Calculated properties

transition-state theory on r2SCAN+rVV10 predicts that the reaction PH3(g) + Cl* → PH2* + HCl(g) (exchange with a surface group; the molecule's H atom bonds to the surface group's Cl atom, and the rest of the molecule stays on the surface) at a surface Ga atom on otherwise clean GaSb(110) surface (H* on an Sb next to the site, 1.58 nm² cell) (remark: not checked against measurements; the products lie above the transition state; the saddle may be that of another motion) has a lg(r/s⁻¹) per free surface site, gas → TS, 1 Torr, 400 °C of 1.2, a lg(r/s⁻¹) per free surface site, gas → TS, 1 Torr, 550 °C of 1.6, a lg(r/s⁻¹) per free surface site, gas → TS, 1 Torr, 700 °C of 1.9, a log10(k/s⁻¹) from the adsorbed state at 400 °C of 4.8, a log10(k/s⁻¹) from the adsorbed state at 550 °C of 6.3 and a log10(k/s⁻¹) from the adsorbed state at 700 °C of 7.4.
PBEsol ΔSCF on r2SCAN+rVV10 geometries gives a surface Ga atom (bonded to 4 O, and to O of the adsorbate; 1.9 Å below the adsorbate-free surface's top heavy atom) beside the adsorbed product of the step OH* + MeOH → OMe* + H2O on hydroxylated (010) surface of β-Ga₂O₃ with OH densities of 5.8 nm⁻² (terminal) and 5.8 nm⁻² (bridging) (adsorbed at a surface density of 0.73 × 10¹⁴ per cm²) (remark: its lab check passed, but had no case like this; the product may have lower forms) a gallium 2p3/2 core-electron binding energy shift (ΔCEBE) from the same level in the substrate of 0.08 eV.
CCSD(T)//ωB97X-D3(BJ) predicts that the gas-phase dissociation PMe2(NEtMe) → PMe2 + NEtMe (remark: not checked against measurements) has an energy required to break the bond at T = 0 K of 2.99 eV.
r2SCAN gives interstitial H in CaF2 in Fm-3m (net spin 0 μB at charge +1 and 1 μB at charge 0) (remark: one charge is never the lowest (negative U); one vibration describes it poorly; from an extrapolated curve; such barriers missed their lab check, and real ones can be far lower) a height of the crossing point above the initial-state minimum in the configuration coordinate diagram, electron capture at q = +1 of 0.58 eV, a Marcus activation energy for electron capture by the defect in charge state +1 of 0.34 eV and a Marcus barrier for hole capture in charge state 0 of 0.03 eV.
rev-vdW-DF2 gives AlH3(N(CH3)3) adsorbed on Al/Ir-terminated IrAl(110) precovered with 3.9 Al per nm² (slab area 1.02 × 10⁻¹⁴ cm² per cell) (remark: the surface itself rearranges) a minimum adsorbate–surface Al–Ir distance of 2.52 angstrom, a shortest Al(adsorbate)–Al(surface) bond length of 2.73 angstrom, a minimum adsorbate–surface H–Al distance of 1.67 angstrom, an adsorbate Al–N bond length of 2.11 angstrom, a maximum C-N bond length within the adsorbate of 1.49 angstrom and a maximum Al-H bond length within the adsorbate of 1.89 angstrom.
PBE0-D3(BJ)/SMD//B3LYP-D4 gives the transformation of H₂O₂ plus GeF₂(OH)(SiH₃) into H₂O plus GeF₂(OH)(OSiH₃) under aqueous conditions (1 M undissociated species in pure water, implicit solvent only) (remark: checked against only a few measurements) a Gibbs free energy of reaction at 25 °C of -397.9 kJ mol⁻¹.
HISS gives an O vacancy near the interface of amorphous SiO₂ on one-layer MoS₂ (4.5 Å into the amorphous SiO2 from interface 1, total charge 0, reaction: Si-Si + a free H atom → Si• + H-Si, or a bridge of H) (remark: one path at one site in one model; may include a change elsewhere in the stack; not checked against measurements) a transition-state energy referenced to the bare neutral site and an isolated H atom of 0.14 eV and a final-state energy referenced to the neutral site and a free hydrogen atom of -0.70 eV.
DD-RSH-CAM gives H on Sb's site in Al2SbAs in P-4m2 (an ordered alloy) (remark: a charge may not be stable) a highest stable charge q of 2 e and a lowest stable charge state q of 0.00 e.
DD-PBE0 on HSE06 geometries gives S_O-V_O in monoclinic HfO₂ in No. 14 (-1 charge state, spin-1/2, at O sites with 3 and 3 Hf neighbors at average distances of 2.08 and 2.08 Å respectively, near-C1 symmetry) (remark: this charge is never the stable one) a spin population summed over all Hf atoms of 0.68 electrons, a spin population summed over all O atoms of 0.29 electrons and a spin population summed over all S atoms of 0.04 electrons.
LAK on r2SCAN geometries predicts that a Ga atom (bonded to 5 O; 3.87 Å from the defect) at an O vacancy with one H 3.5 Å away (charge -1; as H on metal; the missing O was bonded to 2 Ga and 1 Zn; the metals nearest to the vacant site are Ga at 1.3 Å, Ga at 1.8 Å, Zn at 2.1 Å, Ga at 3.2 Å and Ga at 3.5 Å) in amorphous Ga-Zn oxide (Ga:Zn = 2:1) (remark: such values missed their lab check; a learned potential made the glass; metals trap two of the electrons) has a C_Q(⁷¹Ga) of 20.7 MHz.
harmonic transition-state theory on r2SCAN+rVV10//rev-vdW-DF2 predicts that the reaction Al(C2H5)3* → Al(C2H5)2* + C2H5* on Al-terminated Al3Ta(110) precovered with 17.2 Al per nm² (1.4 nm² cell) (remark: the same calculation in rev-vdW-DF2 missed its lab check on clean surfaces' barriers; the surface itself rearranges; may be too fast, as any rise to the separated fragments isn't counted) has a lg(k_fwd/s⁻¹) at 200 °C of 8.8, a lg(k_fwd/s⁻¹) at 300 °C of 9.4, a lg(k_fwd/s⁻¹) at 400 °C of 9.8 and a reactive sticking coefficient at 300 °C (log10) of -0.6.
r2SCAN+rVV10 predicts that the reaction Zn(C2H5)2(g) + NH2* → NH(ZnC2H5)* + C2H6(g) (exchange with a surface group; the two bonds swap partners) at a surface Ga atom on otherwise H-terminated GaN(0001) (θ(H) = 3/4, H adsorbed on a neighbouring Ga atom, in-plane cell area 1.05 nm²) (remark: the saddle covers only a later part of the step; the surface rearranged as it relaxed) has a zero-point vibrational correction to Ea, from the start of the path of -0.15 eV and a ΔZPE of the transition state relative to the separated reactants of -0.09 eV.
r2SCAN molecular dynamics gives one impact of a neutral 50 eV Kr atom on Si₀.₅Ge₀.₅(100)-(2×1):Cl surface with one Cl bonded to each dimer atom (incident at 0° to the surface normal, trajectory 0.53 Å from Cl (height 2.0 Å above the top) and 1.22 Å from a top-level Ge, 0 K slab, depth zero at the host's highest atom and increasing inward) (remark: one trajectory, not a mean) a potential energy change at 35.6 fs of 22.01 eV, a potential energy change at 48.1 fs of 5.60 eV, a potential energy change at 110 fs of 23.81 eV, a potential energy change at 201.1 fs of 26.72 eV, a potential energy change at 297.1 fs of 19.05 eV and a potential energy change at 417.1 fs of 19.14 eV.
HSE06 on r2SCAN geometries gives an O atom (bonded to 2 In and 2 Zn; 3.42 Å from the defect) at an O vacancy holding one H (charge -1; as H on metal; the missing O was bonded to 1 In, 1 Ga and 2 Zn; nearest metals Ga at 2.0 Å, Zn at 2.1 Å, Zn at 2.1 Å, In at 2.5 Å and Ga at 3.3 Å) in amorphous indium gallium zinc oxide with an atomic ratio of In:Ga:Zn = 3:1:2 (remark: such values missed their lab check; a learned potential made the glass; it may ionize in a larger cell; metals trap two of the electrons, and in HSE06 such forms are almost never as stable as charge +1; the sign means little, as η is near 1) a ¹⁷O QCC (C_Q) of -1.75 MHz.
LDA on r2SCAN+rVV10 geometries predicts that a free-standing (211) film of 5 cation layers cut from antipolar orthorhombic (Pbca) Hf0.5Zr0.5O2 (indexed on a 10.0 × 5.2 × 5.1 Å cell, Hf and Zr in alternate planes, with 3 HF taken up on each face per 90 Å² cell) (remark: not checked against measurements) has a surface formation energy (mean of both faces, relative to the crystal and free HF at 0 K) of 0.27 J/m², an E − E_ref (ref.: bulk monoclinic P21/c with isolated HF at 0 K) of 103.2 meV per cation, a total energy of the corresponding bulk phase relative to the bulk m-phase (P21/c) of 26.8 meV per cation and an integral adsorption energy per HF, starting from the uncovered film (negative for exothermic uptake) of -2.287 eV.
ωB97X-D3(BJ) gives the gas-phase metathesis SnCl₄ + Al(N(CH₃)₂)3 → Sn(N(CH₃)₂)Cl₃ + Al(N(CH₃)₂)2Cl a length of the first reactant's tin–chlorine bond undergoing reaction of 2.28 angstrom, a MBO of the reacting Sn–Cl bond in reactant 1 of 1.04, a Hirshfeld atomic charge on tin in reactant 1 of 0.56 e, a reacting Al-N bond distance in reactant 2 of 1.78 angstrom, a BO_Mayer(Al–N) of the reacting bond in reactant 2 of 1.11 and a q_Hirshfeld(Al) in reactant 2 of 0.58 e.